DFT results

Task: estimate the HSE06-D3(BJ)//r2SCAN+rVV10 result for the reaction O-H* + InMe3 → O-InMe2* + CH4 (first ligand exchange) on a-SiO₂ (4.1 OH/nm²) (computational cell spanning 1.45 nm^2) (remark: r2SCAN+rVV10 missed its lab check on barriers; one patch of a glass that a learned potential made).
Answer: E_a (from the adsorbed state) 0.21 eV, transition state energy E_TS referenced to the non-interacting reactants -0.58 eV and back-reaction barrier from the surface-bound products 1.38 eV

Task: estimate the HSE06-D3(BJ)//r2SCAN+rVV10 with a ωB97M-V cluster correction result for the etch step (*Si)2(*SiH)Si(NH2) + HF(g) + H2O(g) → (*Si)(*SiH)SiF(NH2) + *SiH + H2O(g) (HF breaking the Si-Si back bond, with H2O as the proton's relay) on Si(100)-(2×1), with one NH2 and one H on each dimer, and every NH2 on the same side of the row (1.18 nm² cell) (remark: r2SCAN+rVV10 missed its lab check on barriers).
Answer: energy barrier from the adsorbed reactants to the transition state 2.33 eV, transition state energy E_TS referenced to the free reactants 1.09 eV and energy barrier for the back reaction from the adsorbed product complex 2.19 eV